[r2SCAN+rVV10] atomic F adsorbed on bare wurtzite ZnO(10-10), adsorbate surface density 0.75 × 10¹⁸ m⁻² (remark: a self-trapped state could be lower; the gap nearly closes, so it's sensitive to the cell and method): change in nonlocal dispersion energy on adsorption = -0.06 eV, ΔZPE_ads = 0.05 eV, maximum adsorbate vibrational wavenumber (harmonic approximation) = 415 1/cm
[harmonic transition-state theory on RPBE//rev-vdW-DF2] reaction RhCp(CO)2* + O* → RhCp(CO)* + CO2* on Rh(111) (remark: a lower path, on which other bonds change too, may exist): log10 k_fwd (s⁻¹ per site, unit coverages) at 200 °C = -2.5, log10 k_fwd (s⁻¹ per site, unit coverages) at 300 °C = 0.2, log10 k_fwd (s⁻¹ per site, unit coverages) at 400 °C = 2.1, log10(k_rev/s⁻¹) at 300 °C, per site at unit coverages = 1.5
[r2SCAN-D4//ωB97X-D3(BJ)] gas-phase protolysis Rh(CH2CHCH2)3 + HN(CH3)2 → Rh(CH2CHCH2)2(N(CH3)2) + CH3CHCH2 (remark: the same calculation in ωB97M-V missed its lab check on transition metals' reaction enthalpies): ΔH of reaction at 298 K = 63.7 kJ/mol
[ωB97M-V//r2SCAN+rVV10] a-Si3N4 slab terminated by NH2 (4.3 nm⁻²) and NH (4.3 nm⁻²), full inhibitor layer of isopropanol (bound by iPrOH → C3H7O* + H*, opening a bond of the surface), 1.16 nm² supercell, coverage of 1.7 molecules/nm² (remark: r2SCAN+rVV10 missed its lab check on layers' densities and losses; one more molecule would fit; one patch of a glass that a learned potential made; sensitive to the site; the slab has a lower form; this layer may not form): average ΔE of reaction per molecule = -1.74 eV, reaction energy for returning the most weakly bound molecule to the layer = -1.61 eV
[binary-encounter-Bethe (BEB) theory on Hartree-Fock orbitals with an ωB97M-V threshold] gaseous HfH2F, name: fluorodihydridohafnium (remark: not checked against measurements; Hartree-Fock's electronic state may differ from DFT's; a structure keeps a stray imaginary mode): total electron-impact ionization cross section at 50 eV = 6.10 Å², total electron-impact ionization cross section at 70 eV = 6.35 Å², total electron-impact ionization cross section at 100 eV = 6.16 Å², total electron-impact ionization cross section at 200 eV = 4.95 Å², total electron-impact ionization cross section at 500 eV = 2.98 Å², total electron-impact ionization cross section at 1000 eV = 1.83 Å²
[HSE06 (relaxed in HSE06)] substitutional chlorine impurity (Cl_O) in amorphous In-Ga-Zn-O of composition In:Ga:Zn = 5:1:6 (remark: a learned potential made the glass; not checked against measurements): standard deviation σ of the site-resolved reaction energies for filling oxygen vacancies of charge 0 from ½Cl2 to give defects of charge +1 with the Fermi level at the bottom of the conduction band = 0.51 eV, standard deviation σ of the site-resolved reaction energies for filling oxygen vacancies of charge +2 from ½Cl2 to give defects of charge +1 with the Fermi level at the bottom of the conduction band = 0.28 eV
[ωB97M-V//ωB97X-D3(BJ)] reaction VI(g) → V(g) + I(g) (remark: not checked against measurements; includes a large, rough spin-orbit shift; a ground state's spin is unsure): bond cleavage energy at 0 K = 2.89 eV
[transition-state theory on r2SCAN+rVV10 (no better than guessing on published processes)] bare Cu(100) versus amorphous Si3N4 with 4.3 NH2 and 4.3 NH per nm², initial uptake of MoF6 with no inhibitor, precursor at 10 Pa (remark: this method missed its lab check on sticking probabilities; first steps on ideal surfaces, not a film's selectivity; one patch of a glass that a learned potential made; the limits are for a further step that takes 1 s or no time; the slab has a lower form; this approach missed its lab check on selectivity; uptake on Cu(100) may be too high): lower limit of the common logarithm of the Cu(100)-to-Si3N4 uptake-rate ratio at 400 °C = -2.6, lower limit of the common logarithm of the Cu(100)-to-Si3N4 uptake-rate ratio at 550 °C = -3.9, upper bound of log_10(r_Cu(100)/r_Si3N4), r = uptake rate, at 400 °C = 1.0, upper bound of log_10(r_Cu(100)/r_Si3N4), r = uptake rate, at 550 °C = 1.7